Calculated properties

formula & symmetry & case & experiment & functional & result \\
\hline
SnCl3Br & Pmn2_1, no. 31 & - & - & rev-vdW-DF2 & me* 0.77 m₀ \\
15R-SiC & R3m & +1.6% uniaxial strain along [1-100] & unstrained SiC (6H, P63mc): hole mass = 1 m_e & LDA & harmonic average of the effective mass of holes over crystal directions 0.594 m₀ \\
La2Ru3CoGa4 & P-4m2, no. 115 & - & - & r²SCAN & average DOS within approximately ±0.2 eV of the Fermi level 0.451 states/eV per atom; Hill shear modulus 29.58 GPa; E_VRH 81.48 GPa; C11 166.4 GPa; C12 91.68 GPa; C13 85.17 GPa \\
Ag3Cu3Al & R3m, no. 160 & - & - & SevenNet-l3i5 (machine-learned potential) & wavenumber of the lowest-lying optical phonon at the Brillouin zone centre (negative if imaginary) 37.60 cm-1 \\